Computed values

formula  symmetry  system  method  remark  γ$_{surf}$ [J/m²]
full-Heusler TiNi$_2$Sn (110) surface  -  6.4 Å film  DFT (r2SCAN)  -  1.62
Fe$_6$Co (11$\bar{2}$0) surface  #148  10.5 Å film  DFT (r2SCAN)  doubtful: it includes the strain energy of another functional's geometry  2.71
La$_2$In (010) surface  #62  5.5 Å film  hybrid DFT (HSE06)  doubtful: it includes the strain energy of another functional's geometry  0.73
Ca$_4$In$_2$O (001) surface  #141  6.8 Å film  HISS  doubtful: it includes the strain energy of another functional's geometry  0.74
ordered Ba$_{0.8}$Sr$_{0.2}$Zn (101) surface  #123  11.6 Å film  rev-vdW-DF2  doubtful: it includes the strain energy of another functional's geometry  0.70
Hg$_2$ZnS$_3$ (010) surface  #36  7.0 Å film  r2SCAN+D3(BJ)+SOC  doubtful: it includes the strain energy of another functional's geometry  0.40
Y$_4$Ag$_2$ZnAl (10$\bar{1}$0) surface  #166  5.8 Å film  DFT (PBEsol)  -  1.27
ordered In$_{0.6}$Al$_{0.4}$As$_{0.2}$Sb$_{0.8}$ (100) surface  #5  9.9 Å film  DFT (PBEsol)  -  0.62
CsCl-type iron monosilicide (110) surface  -  9.7 Å film  DFT-LDA  -  2.14
CoAl2Si2  C2/m  (010) surface, 5.5 Å film  DFT (PBEsol)  -  1.56
Ti2InS  R3m  (11-20) surface, 5.0 Å film  DFT (r2SCAN)  doubtful: it includes the strain energy of another functional's geometry  1.13
HfV3C4  R-3m  (11-20) surface, 6.0 Å film  BLYP  doubtful: it includes the strain energy of another functional's geometry  2.44
Zr$_4$Al (110) surface  #87  19.8 Å film  DFT (r2SCAN)  -  2.07
Ga$_2$NP (110) surface  #26  15.2 Å film  DFT (r2SCAN)  -  0.74
ZrCo$_2$P$_2$ (11$\bar{2}$0) surface  #164  5.4 Å film  hybrid DFT (HSE06)  doubtful: it includes the strain energy of another functional's geometry  1.99
KRhSe$_2$ (11$\bar{2}$0) surface  #166  9.6 Å film  DFT (PBEsol)  -  0.73